DFT results

With r2SCAN+rVV10, we obtain for Cu1 Hg1 I1 Se1 (No. 55) a net spin moment of 0.00 Bohr magnetons per atom.
Calculations on spinel Cu<sub>2</sub>GeO<sub>4</sub> with r2SCAN+U (remark: without scattering by spins) yield a κ<sub>ph</sub>,a (300 K, r2SCAN+U BTE) of 25.30 W/m-K, a lattice thermal conductivity along the b axis at 300 K (BTE, r2SCAN+U) of 25.30 W/m-K, a r²SCAN+U Boltzmann transport lattice thermal conductivity κ<sub>lat</sub> along [001] at 300 K of 6.60 W/m-K, a largest principal value of the r2SCAN+U BTE lattice thermal conductivity tensor at 300 K of 25.30 W/m-K and a κ<sub>l</sub>,avg (300 K, isotopically pure, BTE, r²SCAN+U) of 19.42 W/m-K.
Calculations on Ag2CdSiSeS3 (Pmn21) with r2SCAN+rVV10 yield a bulk elastic modulus of 63 GPa.
With G0W0 from r2SCAN, before the exciton, we obtain for O3 Ti1 Tl2 (No. 62) a computed fundamental gap from G0W0 without electron–hole interaction of 3.34 eV.
Calculations on the (10-1) surface of O7 Si2 Sm2 (No. 14) with DFT-r2SCAN (remark: 4f levels left out) yield an ionization potential of 7.21 eV.
With DFT-r2SCAN, we obtain for N2 Y1 Zr1 (No. 166) a shear modulus G of 156 GPa and a Young's modulus of 378 GPa.
With r2SCAN+U, we obtain for Sr2FeAlO6 (P4/mmm) a density ρ of 5.31 g/cc, an E<sub>hull</sub> (compound itself excluded from the hull) of 42 meV per atom and a total density of states (TDOS) at E<sub>F</sub> of 0.27 per eV per atom.
Calculations on the (02-21) surface of Fe9 Lu2 Tm1 (No. 166) with DFT-r2SCAN yield a surface formation energy of 1.88 J/m^2.